Computed values

Task: estimate the r²SCAN result for delafossite LuAgO2 (temperature: 100).
Answer: lattice thermal conductivity in its best direction at 100 K by the Boltzmann equation in r2SCAN 74.50 W/(m K), mean lattice thermal conductivity with one isotope of each element at 100 K by the Boltzmann equation in r2SCAN 57.37 W/(m K), share of the heat-carrying phonons' scattering that is by four-phonon collisions at 100 K by the Boltzmann equation in r2SCAN 22.0 %, free path beyond which half of the heat is carried at 100 K by the Boltzmann equation in r2SCAN 436.5 nm, lattice thermal conductivity along a at 100 K by the Boltzmann equation in r2SCAN 46.85 W/(m K) and lattice thermal conductivity along b at 100 K by the Boltzmann equation in r2SCAN 46.85 W/(m K)

Task: estimate the r²SCAN result for Rb2SiS3 [C2/m] (temperature: 100).
Answer: lattice thermal conductivity in its best direction at 100 K by the Boltzmann equation in r2SCAN 2.24 W/(m K), mean lattice thermal conductivity with one isotope of each element at 100 K by the Boltzmann equation in r2SCAN 1.77 W/(m K), share of the heat-carrying phonons' scattering that is by four-phonon collisions at 100 K by the Boltzmann equation in r2SCAN 10.5 %, free path beyond which half of the heat is carried at 100 K by the Boltzmann equation in r2SCAN 34.2 nm, lattice thermal conductivity along a at 100 K by the Boltzmann equation in r2SCAN 1.61 W/(m K) and lattice thermal conductivity along b at 100 K by the Boltzmann equation in r2SCAN 2.24 W/(m K)